- MnFeAl2, (110) film, about 8 Å thick, with In for the outermost Al: DFT (r2SCAN) (remark: doubtful) workfunction 4.12 eV
- ordered Sr$_{0.5}$Ca$_{0.5}$Si$_{2}$(11$\bar{2}$0) (P$\bar{3}$m1, No. 164), 7.8 Å film: hybrid DFT (HSE06) (remark: doubtful: this k-mesh is coarse for a metal) workfunction 3.46 eV
- Au (Im-3m), (311) surface, 12.2 Å film: r²SCAN+SOC workfunction 5.29 eV; vs measured: Au (Fm-3m): work function 5.32 eV
- IrCu, (100) surface slab, about 11 Å thick ({111} on the underlying cubic axes), with Al for the outermost Cu: hybrid DFT (HSE06) workfunction 5.18 eV